Calculated properties

We ran r2SCAN+rVV10 on one triplet O2 molecule in Ga₂O₃ in non-crystalline form (at one cell's lowest site, centred 2.37 Å from the nearest atom of the undisturbed glass, closest contact O to O 2.39 Å, at rest) (remark: a learned potential made the glass; the search can miss sites where the gas takes an electron or reacts) and found that its net AIM charge on the molecule is -0.13 e, its retained fraction of the free molecule's spin moment, m/m_free is 0.95, its intramolecular bond distance is 1.228 Å, its greatest distance moved by any atom of the glass is 0.44 Å and its strain energy E_strain of the host glass is 0.28 eV.

We ran r2SCAN+rVV10 on one NO molecule in low-density amorphous SiO₂ (at one cell's lowest site, centred 3.28 Å from the nearest atom of the undisturbed glass, closest contact N to O 3.12 Å, at rest) (remark: the glass is a bond-switching model; the search can miss sites where the gas takes an electron or reacts) and found that its net AIM charge on the molecule is -0.01 e, its retained fraction of the free molecule's spin moment, m/m_free is 0.99, its intramolecular bond distance is 1.164 Å, its greatest distance moved by any atom of the glass is 0.03 Å and its strain energy E_strain of the host glass is 0.00 eV.

When one N2 molecule in amorphous GeSe2 (at one cell's lowest site, centred 3.3 Å from the nearest atom of the undisturbed glass, closest contact N to Se 3.42 Å, at rest) is calculated with r2SCAN+rVV10 (remark: a learned potential made the glass), the net AIM charge on the molecule is -0.05 e, the intramolecular bond distance is 1.113 Å, the greatest distance moved by any atom of the glass is 0.27 Å and the strain energy E_strain of the host glass is 0.03 eV.

We ran r2SCAN+rVV10 on one H2 molecule in ZrSiO₄ in non-crystalline form (at one cell's lowest site, centred 2.33 Å from the nearest atom of the undisturbed glass, closest contact H to O 2.07 Å, at rest) (remark: a learned potential made the glass) and found that its net AIM charge on the molecule is -0.01 e, its intramolecular bond distance is 0.753 Å, its greatest distance moved by any atom of the glass is 0.19 Å and its strain energy E_strain of the host glass is 0.06 eV.

When one triplet O2 molecule in Na₂Si₂O₅ in non-crystalline form (at one cell's lowest site, centred 2.37 Å from the nearest atom of the undisturbed glass, closest contact O to Na 2.58 Å, at rest) is calculated with r2SCAN+rVV10 (remark: a learned potential made the glass; bonds of the glass change; the search can miss sites where the gas takes an electron or reacts), the net AIM charge on the molecule is -0.08 e, the retained fraction of the free molecule's spin moment, m/m_free is 0.98, the intramolecular bond distance is 1.228 Å, the greatest distance moved by any atom of the glass is 0.60 Å and the strain energy E_strain of the host glass is 0.06 eV.

We ran r2SCAN+rVV10 on one H2 molecule in Zr₂Al₂O₇ in non-crystalline form (at one cell's lowest site, centred 2.08 Å from the nearest atom of the undisturbed glass, closest contact H to O 1.94 Å, at rest) (remark: a learned potential made the glass; for the intact gas, which may also react with the glass) and found that its net AIM charge on the molecule is -0.03 e, its intramolecular bond distance is 0.763 Å, its greatest distance moved by any atom of the glass is 0.22 Å and its strain energy E_strain of the host glass is 0.12 eV.

We ran r2SCAN+rVV10 on one triplet O2 molecule in MgAl₂O₄ in non-crystalline form (at one cell's bottleneck, centred 1.03 Å from the nearest atom of the undisturbed glass, closest contact O to Al 1.90 Å, at the transition state) (remark: a learned potential made the glass; bonds of the glass change; the search can miss sites where the gas takes an electron or reacts; for the intact gas, which may also react with the glass; the gas reacts beyond the saddle; the barrier is only a lower bound for its path; the gas is partly an ion, which semilocal DFT favours; some of the gas's spin passes to the glass; a lower path may be missing) and found that its net AIM charge on the molecule is -1.00 e, its retained fraction of the free molecule's spin moment, m/m_free is 0.45, its intramolecular bond distance is 1.359 Å, its greatest distance moved by any atom of the glass is 1.76 Å, its strain energy E_strain of the host glass is 4.21 eV and its residual deformation energy of the host after guest removal is 0.53 eV.

We ran r2SCAN+rVV10 on one H2O molecule in amorphous GeS2 (at one cell's lowest site, centred 1.95 Å from the nearest atom of the undisturbed glass, closest contact O to Ge 1.94 Å, at rest) (remark: a learned potential made the glass; bonds of the glass change) and found that its net AIM charge on the molecule is -0.01 e, its max. bond length (molecule) is 1.019 Å, its greatest distance moved by any atom of the glass is 1.08 Å, its strain energy E_strain of the host glass is 0.80 eV and its residual deformation energy of the host after guest removal is 0.42 eV.

When one NO molecule in organosilicate glass (SiCOH) with CH3/Si = 1 (Si₂₂C₂₂O₃₃H₆₆ model) (at one cell's bottleneck, centred 2.22 Å from the nearest atom of the undisturbed glass, closest contact O to H 2.39 Å, at the transition state) is calculated with r2SCAN+rVV10 (remark: the glass is a bond-switching model; the search can miss sites where the gas takes an electron or reacts; the gas only turns or shifts at the saddle; the barrier is only a lower bound for its path; a lower path may be missing), the net AIM charge on the molecule is -0.03 e, the retained fraction of the free molecule's spin moment, m/m_free is 0.97, the intramolecular bond distance is 1.166 Å, the greatest distance moved by any atom of the glass is 1.16 Å and the strain energy E_strain of the host glass is 0.21 eV.

We ran r2SCAN+rVV10 on one N2 molecule in InGaZnO₄ in non-crystalline form (at one cell's lowest site, centred 2.47 Å from the nearest atom of the undisturbed glass, closest contact N to Zn 2.47 Å, at rest) (remark: a learned potential made the glass) and found that its net AIM charge on the molecule is -0.11 e, its intramolecular bond distance is 1.116 Å, its greatest distance moved by any atom of the glass is 0.24 Å and its strain energy E_strain of the host glass is 0.16 eV.